Simulation summary

## La3Au4In2 (C2/m)
r2SCAN results
field gradient Vzz (In): 13.9 ×10²¹ V/m²
field gradient's asymmetry (In): 0.36
quadrupole coupling size (In): 260 MHz
highest NQR line (In): 42.9 MHz

## K2PbSnSb2 (P3m1, No. 156)
r²SCAN+rVV10 results
field gradient Vzz (Pb): -1.12 ×10²¹ V/m²
field gradient's asymmetry (Pb): 0.00
field gradient Vzz (Sn): -2.17 ×10²¹ V/m²
field gradient's asymmetry (Sn): 0.00

## Ba4AuSb2 (R-3m, No. 166)
r²SCAN+rVV10 results
field gradient Vzz (Sb): 0.13 ×10²¹ V/m²
field gradient's asymmetry (Sb): 0.00
quadrupole coupling size (Sb): 1.73 MHz
highest NQR line (Sb): 0.519 MHz

## Fe3GeTe2 (P63/mmc, No. 194)
r²SCAN+rVV10 results
field gradient Vzz (Ge): 19.7 ×10²¹ V/m²
field gradient's asymmetry (Ge): 0.00
quadrupole coupling size (Ge): 93.2 MHz
highest NQR line (Ge): 15.5 MHz
field gradient Vzz (Te): 13.7 ×10²¹ V/m²
field gradient's asymmetry (Te): 0.00

## CrVW2O8 (Cmmm, No. 65)
r²SCAN+U results
field gradient Vzz (Cr): -2.60 ×10²¹ V/m²
field gradient's asymmetry (Cr): 0.75
quadrupole coupling size (Cr): 9.44 MHz
highest NQR line (Cr): 5.14 MHz
field gradient Vzz (V): -7.92 ×10²¹ V/m²
field gradient's asymmetry (V): 0.72

## Sr2MgIr3As4 (P-4m2, No. 115)
r2SCAN results
field gradient Vzz (Sr): -1.24 ×10²¹ V/m²
field gradient's asymmetry (Sr): 0.36
quadrupole coupling size (Sr): 9.12 MHz
highest NQR line (Sr): 1.50 MHz
field gradient Vzz (Mg): 0.31 ×10²¹ V/m²
field gradient's asymmetry (Mg): 0.00

## LiCoF4 (P21/c, No. 14)
r²SCAN+U results
field gradient Vzz (Li): 0.028 ×10²¹ V/m²
field gradient's asymmetry (Li): 0.95
quadrupole coupling size (Li): 0.027 MHz
highest NQR line (Li): 0.015 MHz
field gradient Vzz (Co): 14.9 ×10²¹ V/m²
field gradient's asymmetry (Co): 0.06

## YFe2Si2 (I4/mmm)
r2SCAN results
field gradient Vzz (Y): -1.19 ×10²¹ V/m²
field gradient's asymmetry (Y): 0.00
field gradient Vzz (Fe): -1.03 ×10²¹ V/m²
field gradient's asymmetry (Fe): 0.00
field gradient Vzz (Si): 1.50 ×10²¹ V/m²
field gradient's asymmetry (Si): 0.00

## Ca2CuGeSi2 (Fmmm, No. 69)
r2SCAN results
field gradient Vzz (Cu): 4.69 ×10²¹ V/m²
field gradient's asymmetry (Cu): 0.28
quadrupole coupling size (Cu): 25.0 MHz
highest NQR line (Cu): 12.6 MHz
field gradient Vzz (Ge): 5.52 ×10²¹ V/m²
field gradient's asymmetry (Ge): 0.14

## ZnGaON (Pmc21)
r2SCAN results
field gradient Vzz (Zn): 7.78 ×10²¹ V/m²
field gradient's asymmetry (Zn): 0.98
quadrupole coupling size (Zn): 23.0 MHz
highest NQR line (Zn): 6.09 MHz
field gradient Vzz (Ga): -10.7 ×10²¹ V/m²
field gradient's asymmetry (Ga): 0.41

## CaRh3B2 (P6/mmm, No. 191)
r2SCAN results
field gradient Vzz (Ca): 5.57 ×10²¹ V/m²
field gradient's asymmetry (Ca): 0.00
quadrupole coupling size (Ca): 5.49 MHz
highest NQR line (Ca): 1.18 MHz
field gradient Vzz (Rh): 2.41 ×10²¹ V/m²
field gradient's asymmetry (Rh): 0.99

## Ca2PdGa (R3m, No. 160)
r²SCAN+rVV10 results
field gradient Vzz (Pd): 8.48 ×10²¹ V/m²
field gradient's asymmetry (Pd): 0.00
quadrupole coupling size (Pd): 135 MHz
highest NQR line (Pd): 40.6 MHz
field gradient Vzz (Ga): 10.8 ×10²¹ V/m²
field gradient's asymmetry (Ga): 0.00

## Zr3TaV8 (R3m, No. 160)
r2SCAN results
field gradient Vzz (Ta): -0.87 ×10²¹ V/m²
field gradient's asymmetry (Ta): 0.00
quadrupole coupling size (Ta): 66.5 MHz
highest NQR line (Ta): 14.2 MHz

## Fe2Pd9Te (P4/mmm, No. 123)
r2SCAN results
field gradient Vzz (Fe): -0.46 ×10²¹ V/m²
field gradient's asymmetry (Fe): 0.00
field gradient Vzz (Te): 10.3 ×10²¹ V/m²
field gradient's asymmetry (Te): 0.00

## MgMo6Te6 (C2/m, No. 12)
r²SCAN+rVV10 results
field gradient Vzz (Mg): -1.61 ×10²¹ V/m²
field gradient's asymmetry (Mg): 0.35
quadrupole coupling size (Mg): 7.74 MHz
highest NQR line (Mg): 2.27 MHz

## Mg2SnN (R-3m)
r2SCAN results
field gradient Vzz (Mg): 1.55 ×10²¹ V/m²
field gradient's asymmetry (Mg): 0.00
quadrupole coupling size (Mg): 7.45 MHz
highest NQR line (Mg): 2.23 MHz
field gradient Vzz (Sn): -24.3 ×10²¹ V/m²
field gradient's asymmetry (Sn): 0.00